First-principles data

Calculations on the reaction O-H* + ZrCp(NMe2)3 → O-Zr(C5H5)(NMe2)2* + HNMe2 (first ligand exchange) on hydroxylated monoclinic HfO2(001), with 7.6 bridging OH per nm² (1.06 nm² cell) with r2SCAN+rVV10 (remark: crowded by its periodic images) yield a Bader partial charge of the reacting hydrogen atom at the transition state of 0.59 e, a Bader partial charge of the reacting zirconium atom at the transition state of 2.38 e and a Bader partial charge of the reacting nitrogen atom at the transition state of -1.21 e. Calculations on the reaction Ti(CH3CH(CH3)O)2* + H* → Ti(CH3CH(CH3)O)* + CH3CH(CH3)OH* on Si-terminated C54-TiSi2(111) with r2SCAN+rVV10//rev-vdW-DF2 (remark: the same calculation in rev-vdW-DF2 missed its lab check; the saddle is only one stage's, and another may be higher; DFT didn't follow the whole path) yield a ΔE‡ from the separately adsorbed reactants of 1.28 eV. With HSE06-D3(BJ)//r2SCAN+rVV10, we obtain for the reaction Ru(tmm)(CO)3 → Ru(tmm)(CO)2* + CO (Ru(tmm)(CO)3 = tricarbonyl(trimethylenemethane)ruthenium) at a full inhibitor layer of aniline (bound by aniline → C6H6N* + H*; 1.4 per nm²) on a-SiO₂ in the dried state (surface concentration of free OH: 1.4/nm²) with Si sites that are strained and exposed (surface cell area 1.45 nm²) (remark: not checked against measurements; an unconfirmed saddle; one patch of a glass that a learned potential made; the slab has a lower form) an E_TS relative to the separated reactants of 1.17 eV, an E_a from the adsorbed state of 1.91 eV and a ΔE_TS, inhibited minus uninhibited surface, each at its best site of 0.01 eV. Calculations on an O atom (bonded to 4 In; 3.28 Å from the defect) at an O vacancy (charge +2; the missing O was bonded to 2 In and 1 Ga; nearest metals Ga at 2.5 Å, In at 2.5 Å, In at 2.6 Å, Ga at 2.7 Å and In at 3.4 Å) in amorphous indium-gallium oxide (1:1 In:Ga) with LAK on r2SCAN geometries (remark: such values missed their lab check; a learned potential made the glass) yield a ¹⁷O NMR quadrupolar coupling parameter C_Q of -2.45 MHz. With HSE06 on r2SCAN geometries, we obtain for a Zn atom (neighbours O at 1.89, 1.96 and 1.98 Å; nearest metal In at 2.77 Å; 1.91 Å from the defect) with the most spin in its sphere at an O vacancy (charge +1; the missing O was bonded to 3 In and 1 Zn; nearest metals Zn at 1.9 Å, In at 2.1 Å, In at 2.6 Å, In at 2.6 Å and In at 3.2 Å) in amorphous oxide with a metal composition of In:Ga:Zn = 2:1:3 (remark: not checked against measurements; a learned potential made the glass; it may ionize in a larger cell; the isotropic part lacks core polarization; this form is never the stable one in HSE06) an isotropic part of the ⁶⁷Zn hyperfine interaction of 292 MHz, a ⁶⁷Zn hyperfine principal value (smallest in magnitude) of 279 MHz, a ⁶⁷Zn HFC tensor principal value of intermediate magnitude of 283 MHz and a largest-magnitude principal value of the ⁶⁷Zn hyperfine tensor of 315 MHz. Calculations on the dipolar dissociation (DD) channel e⁻ + SnCl₃(OH) → [OH]⁻ + [SnCl₃]⁺ + e⁻ (gas phase) with PBE0-D3(BJ)//ωB97X-D3(BJ) (remark: not checked against measurements) yield a thermochemical onset at 0 K of 10.56 eV. With B2GP-PLYP-D3(BJ)//ωB97X-D3(BJ), we obtain for the gas-phase dissociative ionization e⁻ + MoCl2(NCMe) → MoCl(NCMe)⁺ + Cl + 2 e⁻ (NCMe: acetonitrile) (remark: not checked against measurements) a thermochemical onset at 0 K of 11.10 eV. With PBEsol (partly with r2SCAN force constants) + T-matrix and Boltzmann transport, we obtain for B_C in 4H-silicon carbide (4H polytype, quasi-cubic C site, q = 0, spin moment 1 μ_B, defect density 1e20 cm⁻³) (remark: the same calculation in r2SCAN missed its lab check; leaves out scattering by the defect's spin or reorientation; rough, as its electronic state depends on the k-points; the force constants are rough; sensitive to a small gap between the defect's levels) a mean defect scattering rate of 2 THz phonons of 0.45 ns⁻¹, a mean defect scattering rate of 3 THz phonons of 2.3 ns⁻¹, a mean defect scattering rate of 4 THz phonons of 7.8 ns⁻¹, a mean defect scattering rate of 6 THz phonons of 47 ns⁻¹, a mean defect scattering rate of 8 THz phonons of 76 ns⁻¹ and a mean defect scattering rate of 12 THz phonons of 64 ns⁻¹. With scalar-relativistic LDA, we obtain for an isolated pair of neutral K and Ru atoms (lowest electronic state found, head-on collision, by centre-of-mass energy) (remark: not checked against measurements) a classical turning point at 1000 eV of 0.569 Å and a classical turning point at 3000 eV of 0.3899 Å. With LAK ΔSCF on r2SCAN geometries, we obtain for the nearest metal to an H on metal at an O vacancy holding two H (charge +2) in Ga₂O₃ (amorphous) (remark: not checked against measurements; a learned potential made the glass) a 1-standard-deviation spread of the Ga 2p XPS chemical shift over the 4 sites at which that atom is gallium of 0.31 eV. Calculations on a missing arsenic atom in the arsenic-terminated core of the 30° Shockley partial in gallium arsenide (No. 216) (Burgers vector 1/6⟨112⟩, line along ⟨110⟩, glide plane (111), core structure: glide set, with its core atoms paired along the line, one defect per 16.0 Å of line) with r²SCAN yield a separation between the most favourable binding site and the centre of the dislocation core in charge state -1 of 1.0 Å and a Voronoi excess volume, before segregation, of its most favourable core site at charge -1 of 5.3 %. With r2SCAN+rVV10, we obtain for HfCl4 adsorbed on a full inhibitor layer of butylphosphonic acid (bound by BuPO3H2 + OH* → PC4H10O3* + H2O; 3.4 per nm²), less one molecule per cell, on amorphous TiO₂ with 4.1 OH/nm² (surface cell area 1.46 nm²) (remark: not checked against measurements; a better pose may have been missed; one patch of a glass that a learned potential made; the reference layer relaxed to a lower form) a molecular adsorption energy (negative if bound) of -1.36 eV. With HSE06 on r2SCAN geometries, we obtain for an O atom (bonded to 2 Ga and 1 Zn; 3.01 Å from the defect) at interstitial H (charge -1; as H on metal; nearest metals Ga at 1.6 Å, Zn at 2.1 Å, Ga at 3.2 Å, Zn at 3.4 Å and In at 3.7 Å) in underdense amorphous InGaZnO₄ of density 4.75 g/cm³ (remark: such values missed their lab check; a learned potential made the glass; usually not the lowest form at this charge; the sign means little, as η is near 1) a ¹⁷O NMR quadrupolar coupling parameter C_Q of 3.75 MHz. With r2SCAN-D4//PBE0-D3(BJ), we obtain for the gas-phase reaction cyclo[CH2CH2CH2CHCH] → CpH + H2 (remark: not checked against measurements) a ΔH_rxn at 298 K of 98.1 kJ/mol. With rev-vdW-DF2 on r2SCAN+rVV10 geometries, we obtain for the reaction Si-O + HF → Si-F + H-O of one molecule with one Si-O bond in Si₃₂P₄O₇₄ model of phosphosilicate glass with one phosphorus atom per eight silicon atoms (one bond selected for low E_TS, r = 1.63 Å, CN(attacked Si) = 4 O, CN(leaving O) = 2 Si, θ(Si–O–Si) = 127°) (remark: the same calculation in r2SCAN+rVV10 missed its lab check on reaction energies; the glass is a bond-switching model) a net reaction energy E_rxn (reference: molecule in vacuum and empty glass matrix, negative values favorable) of -0.30 eV. With PBE0-D3(BJ)//ωB97X-D3(BJ), we obtain for the Hf(OH) + O⁻ channel of DEA to gaseous HfO(OH) (remark: not checked against measurements) a thermochemical onset at 0 K of 6.03 eV. With r2SCAN+rVV10, we obtain for a regular Hf-O bond near the interface of amorphous HfO2 on amorphous InGaZn4O7 (1.7 Å into the amorphous HfO2 from interface 2, total charge 0, reaction: among the atoms of Hf-O + HF, a step that breaks In-F, Zn-F, Hf-O, Hf-O and O-H and forms Zn-O, O-H, Hf-F and Hf-F) (remark: one path at one site in one model; a more direct path may be much lower; may include a change elsewhere in the stack; not checked against measurements) a TS energy referenced to the separated reactants, neutral site and gas-phase HF of 1.13 eV. Calculations on gaseous In(NH2) (name: amidoindium) with ωB97X-D3(BJ) yield a net Hirshfeld charge on the In atom of 0.30 e and a total Hirshfeld charge of the coordinated NH2 group of -0.30 e. With r2SCAN-D4//ωB97X-D3(BJ), we obtain for the gas-phase dissociative ionization e⁻ + MoFCl3 → MoFCl2⁺ + Cl + 2 e⁻ (remark: not checked against measurements) a thermochemical onset at 0 K of 12.50 eV. With HSE06+rVV10 on r2SCAN+rVV10 geometries, we obtain for single Sn atom on a pristine 2D GaS sheet, one monolayer thick and freestanding (remark: the same calculation in r2SCAN+rVV10 missed its lab check) a binding energy at the most stable site, relative to the free atom (positive = bound) of 0.79 eV and a transition-state energy for penetration relative to the free atom of 1.16 eV. With transition-state theory on rev-vdW-DF2//r2SCAN+rVV10, we obtain for the reaction MoO2Cl2 → MoOCl2* + O* at a full inhibitor layer of 3-hexyne (bound by hexyne → C6H9* + ½ H2; 3.2 per nm²) on Ru(0001) (clean surface) (supercell area 1.57 nm², p_gas = 10 Pa) (remark: not checked against measurements; from a constrained structure, not a true saddle; the inhibitors move aside, over an unknown barrier; the top may be a constrained point on the way into the layer; with estimated vibrations) an Arrhenius E_a of the reaction from the adsorbed state at 400 °C of 1.22 eV, a log10(k/s⁻¹) from the adsorbed state at 400 °C of 3.5, a log10 of the rate constant of the reverse reaction in s⁻¹ at 400 °C of 4.7 and a log10 of the forward rate per site in s⁻¹ at 400 °C, ignoring the reverse reaction of -5.7. With r²SCAN, we obtain for a Si vacancy near the interface of HfO2/SiO2 on Si0.75Ge0.25(001) strained to Si (1.7 Å into the Si0.75Ge0.25 from interface 1, the upper (001) face of Si0.75Ge0.25 against SiO2, at a site bonded to 1 Ge + 3 Si, Fermi level at the VBM of Si0.75Ge0.25, against Si) (remark: one site in one model; a nearby site is lower; a lower state of another sort isn't counted; includes a wider rearrangement of the stack; not converged with the cell's size; an unsure charge correction; not checked against measurements) a defect formation energy in charge state -4 of 2.62 eV. With GGA-PBEsol, we obtain for the band of the Si-H stretch of SiH bonded to three Si (2 modes per cell) at the reacting site after the step Si-H* + Si(nPr)Cl3 → Si-Si(nPr)Cl2* + HCl on H-passivated Si(100)-2×1 surface made up of H–Si–Si–H dimers (1.2 nm² surface cell) (remark: the product may have lower forms) a ⟨d⟩ of the stretching bonds of 1.504 Å. Calculations on Cd-doped tetragonal (P42/nmc) ZrO₂ with Cd on 9.38% of cation sites and compensating vacancies on 4.69% of O sites (unstressed, disorder represented by a single Zr₂₉Cd₃O₆₁ quasirandom cell) with LDA (remark: the same calculation in r2SCAN+rVV10 missed its lab check) yield a mean static relative permittivity at constant strain of 33.5, a lowest principal static dielectric constant at constant strain of 27.8, an intermediate principal value of the clamped static dielectric tensor of 32.8 and a largest principal low-frequency dielectric constant, clamped (fixed strain) of 40.0. With RPBE, we obtain for Rh(111)/Ru(0001) (coherent interface, interfacial solute: C) (areal solute density 1/0.75 nm⁻², commensurate 1:1 surface cells, θ = 0°, ε(Ru) = -0.6%, -0.6%) (remark: the same calculation in r2SCAN missed its lab check; an idealized interface, with no sites tried inside the Ru; the conductor would break within itself first) a solute-induced change in the work of separation per solute atom in the Rice-Wang model, solute on the Ru side after fracture (negative = embrittling) of -0.78 eV. Calculations on randomly distributed O_N substitutional defects in ditantalum nitride (No. 164) (c = 3.0/100 per lattice site, or 9% relative to N sites only) with GGA-PBEsol yield an rms displacement u_rms of atoms from their lattice sites of 0.04 Å and a largest principal strain against the perfect crystal at equal volume (in any cell, uncertain by up to 2 points) of 0.8 %. Calculations on Ti_In + H near the interface of amorphous HfO₂ on amorphous In₃GaZn₂O₈ (3.1 Å from interface 1 on the amorphous In₃GaZn₂O₈ side) with HSE (remark: one site in one model; shallow levels aren't counted) yield a q for E_VBM ≤ E_F ≤ E_CBM in a-In₃GaZn₂O₈ of 2 e. With PBEsol on r2SCAN geometries, we obtain for Cu interstitial in amorphous SiBCN with an H content of 8% (net charge +2, Fermi energy at midgap, cell average over ground-state sites) (remark: not checked against measurements; the glass is a bond-switching model; the guest binds to a flaw of the glass in some cells; an electronic state is unsure; the glass settled further in some cells; this method may prefer other sites) an E_sol (ref. bulk Cu) of 1.65 eV and a solution energy relative to a free Cu atom of -2.43 eV. With optB88-vdW//rev-vdW-DF2, we obtain for the reaction Ta(CH3)3Cl2(g) + 2 SiH3N(CH3)2(g) → TaSi2(s) + 2 CH3NCH2(g) + 3/2 H2(g) + 3 CH4(g) + 2 HCl(g) (remark: this method missed its lab check, putting depositions too far uphill) a reaction energy from total electronic energies of 0.95 eV, a ΔG at 200 °C with each gas at 1 bar of -2.28 eV, a ΔG at 300 °C with each gas at 1 bar of -2.90 eV and a ΔG at 400 °C with each gas at 1 bar of -3.52 eV. With GGA-PBEsol, we obtain for randomly distributed C interstitials in scandium trialuminide (No. 221) (defect-to-lattice-site ratio 2.9:100) a shortest C–C distance of 2.99 Å, a closest C···Sc contact of 2.14 Å, a closest C···Al contact of 2.01 Å, a shortest Sc–Sc distance of 3.84 Å, a closest Sc···Al contact of 2.79 Å and a shortest Al–Al distance of 2.80 Å. Calculations on gaseous Rh(acac)⁺ (doublet, cation of: (acetylacetonato)rhodium) with ωB97X-D3(BJ) yield a zero point energy (ZPE) of 3.101 eV. With GGA-PBEsol, we obtain for K (Cmcm) (r2SCAN structure, axes a < b < c) (remark: in the main functional it relaxed into a higher symmetry) a ρ₀λ product along a (constant mean free path approximation) of 22.9 ×10⁻¹⁶ Ω m², a resistivity–mean free path product for transport along b, constant-λ approximation of 23.0 ×10⁻¹⁶ Ω m², a product of bulk resistivity and electron mean free path for current along c, with constant mean free path of 23.1 ×10⁻¹⁶ Ω m² and a resistivity scaling figure of merit ρλ (constant-λ approximation, from orientation-averaged σ) of 23.0 ×10⁻¹⁶ Ω m².